Computed values

Pd4S(110)/SrGeO3(11-1) | r²SCAN+rVV10 with HSE06 band edges (remark: this method failed a lab check: a barrier's change between two metals on one substrate) | barrier height ΦBn 1.52 eV | barrier height ΦBp 3.75 eV